Simulation summary

[HISS] CsGeBiCl6 [P312]: volume = 36.7 Å³ per atom